{"formula": "Al1 N1", "sg": "P6_3mc, hexagonal", "case": "Al PKA, wurtzite structure, bonded to 4 N, 192-atom cell at 0 K, kicked along [-0.7 1 -0.3 0.12], 50° from pointing at a bonded neighbour, on a line that passes 0.8 Å from the Al atom 3.0 Å ahead, one trajectory after a recoil of 39.1 eV", "xc": "r²SCAN molecular dynamics", "recoil atom kinetic energy after 3.36 fs [eV]": 36.34, "recoil atom kinetic energy after 4.72 fs [eV]": 34.24, "recoil atom kinetic energy after 7.54 fs [eV]": 29.74, "recoil atom kinetic energy after 10.54 fs [eV]": 24.04, "recoil atom kinetic energy after 16.61 fs [eV]": 13.83, "recoil atom kinetic energy after 24.52 fs [eV]": 7.91}
{"formula": "Si(111) covered by 1 ML H (one per top Si atom)", "case": "etch step (*Si)GeH2Cl → *SiCl + GeH2(g) (GeH2 leaving), 1.15 nm² supercell", "xc": "ωB97M-V//r²SCAN+rVV10 with a CCSD(T) cluster correction", "remark": "r2SCAN+rVV10 missed its lab check on desorption", "overall reaction energy to the desorbed products [eV]": 1.85}
{"formula": "uncovered Mo(110) vs. NH2/NH-terminated amorphous Si3N4 (4.3 and 4.3 per nm² respectively)", "case": "initial uptake of MoCl5 after the inhibitor bis(dimethylamino)dimethylsilane (100 Pa; a full layer wherever it stays), precursor partial pressure 10 Pa", "xc": "transition-state theory on optB88-vdW//r²SCAN+rVV10 (no better than guessing on published processes)", "remark": "r2SCAN+rVV10 missed its lab check on sticking probabilities; first steps on ideal surfaces, not a film's selectivity; one patch of a glass that a learned potential made; the slab has a lower form; this approach missed its lab check on selectivity; uptake on Mo(110) is rough; uptake on Si3N4 may be too high", "log10(R_Mo(110)/R_Si3N4) for uptake at 250 °C": 0.0, "log10(R_Mo(110)/R_Si3N4) for uptake at 400 °C": 0.0, "log10(R_Mo(110)/R_Si3N4) for uptake at 550 °C": 0.4}
{"formula": "a-Al2O3 with a surface OH coverage of 7.2 per nm²", "case": "MoO2Cl2 adsorbed on a full inhibitor layer of pivalic acid (bound by tBuCOOH + OH* → C5H9O2* + H2O; 3.6 per nm²), surface cell area 1.11 nm²", "xc": "HSE06-D3(BJ)//r²SCAN+rVV10", "remark": "not checked against measurements; one patch of a glass that a learned potential made; the slab has a lower form", "non-dissociative adsorption energy (negative if bound) [eV]": -0.39}
{"formula": "gas-phase dissociation SbCl2(OMe) → SbCl(OMe) + Cl", "xc": "PBE0-D3(BJ)//ωB97X-D3(BJ)", "remark": "not checked against measurements", "bond dissociation energy at 0 K [eV]": 3.55}
{"formula": "hydrogenated amorphous silicon, with 10% H (modelled as H12Si108)", "case": "reaction Si-Si + H2O → Si-OH + H-Si of one molecule with one Si-Si bond, at one 2.43 Å bond picked for a low transition state and for a low product, with the attacked Si bonded to 4 Si, and the leaving Si to 4 Si at angles of 62°, 91° and 119° to the bond", "xc": "rev-vdW-DF2 on r²SCAN+rVV10 geometries", "remark": "barely checked against measurements; a learned potential made the glass; probably about 0.2 eV too low, to judge by coupled cluster on molecules; the highest of 2 saddles", "reaction barrier measured from the molecule's most stable state beside the bond [eV]": 0.57}
{"formula": "w-AlN:Gd with Gd at 33.3% of cation sites", "case": "(0001) growth plane, 0% biaxial strain, disorder represented by a single quasi-random Al32Gd16N48 supercell", "xc": "LDA", "remark": "the same calculation in r2SCAN+rVV10 missed its lab check", "εxx^∞ (x ⊥ c)": 5.91, "electronic dielectric constant along [0001]": 5.95}
{"formula": "gaseous AlCpMe2", "case": "name: (cyclopentadienyl)dimethylaluminium", "xc": "binary-encounter-Bethe (BEB) theory on Hartree-Fock orbitals with an ωB97M-V threshold", "remark": "not checked against measurements", "kiz (Maxwellian, Te = 2 eV) [m³/s]": 7.5e-16, "kiz (Maxwellian, Te = 3 eV) [m³/s]": 5e-15, "kiz (Maxwellian, Te = 5 eV) [m³/s]": 2.9e-14, "kiz (Maxwellian, Te = 10 eV) [m³/s]": 1.4e-13}